First-principles data

[BEEF-vdW] CuRh [R-3m, no. 166], lattice parameters set to PtCu values: calculated band-gap energy = 0.0 eV
[DD-r2SCANH] InLiSeS [I2_12_12_1, no. 24]: calculated band-gap energy = 3.5 eV
[DFT-HSE06] Ti2Co3NiAl6 [I4mm], at 3 GPa: calculated band-gap energy = 0.0 eV
[DFT-HSE06] Pb3GeO8 [R-3, no. 148]: calculated band-gap energy = 0.3 eV
[r2SCAN+rVV10] InCu4Sc [F-43m, no. 216], uniaxial strain ∥ [001]: +0.8%: calculated band-gap energy = 0.0 eV
[rVV10] TlPN2 [Fd-3m, no. 227]: calculated band-gap energy = 1.0 eV
[HISS] GaIn2TeSe2 [P3m1, no. 156], uniaxial strain ∥ [11-20]: +0.8%: calculated band-gap energy = 1.0 eV
[DFT-HSE06] Lu2AgAsSe2 [I-4m2, no. 119], lattice parameters set to AgIn2AsSe2 values: calculated band-gap energy = 1.8 eV
[DFT-HSE06] WScBe2S3O3 [P1, no. 1] (remark: doubtful: a missing or small moment may come from starting with too little spin, or none): calculated band-gap energy = 0.0 eV
[DFT-HSE06] SrAsH [P2_1/m, no. 11]: calculated band-gap energy = 1.2 eV
[MGGAC] Cu2BeGeS4 [I-42m, no. 121]: calculated band-gap energy = 1.0 eV
[HSE06+D3(BJ)] Ga2Tl2Se3Te [R3m, no. 160]: calculated band-gap energy = 0.5 eV
[DFT-PBEsol] NiSc2Mg2 [I4/mmm, no. 139], (001) plane strained biaxially by +1%: calculated band-gap energy = 0.0 eV
[PBEsol+SOC] AuTiCl6 [P-1, no. 2]: calculated band-gap energy = 0.0 eV
[DFT-HSE06] NaSrAlH6 [F-43m], +3% shear strain between [001] and [110]: calculated band-gap energy = 3.6 eV
[DFT-HSE06] NbTiY2Si2 [P-4m2, no. 115]: calculated band-gap energy = 0.0 eV